Task: estimate the harmonic transition-state theory on rev-vdW-DF2 result for the decomposition of surface-bound MoBr2 to surface-bound MoBr and Br on Mo(110) with 23.2 coadsorbed B atoms per nm² (A = 1.12 nm²) (remark: this method missed its lab check on clean surfaces' barriers; no saddle, as the path falls straight to the products).
Answer: log10 of the forward rate constant in s⁻¹ at 200 °C 12.4, log10 of the forward rate constant in s⁻¹ at 300 °C 12.4, log10 of the forward rate constant in s⁻¹ at 400 °C 12.4 and lg(k_rev/s⁻¹) at 300 °C, site-normalised, unit coverages 8.7

Q: What does r2SCAN+rVV10 on r2SCAN geometries give for an extra Ru atom in amorphous TiO2 (charge 0, mean over cells) (remark: not checked against measurements; a learned potential made the glass; a saddle is unconfirmed)?
A: The migration barrier over 10 Å from the lowest-energy site is 2.13 eV.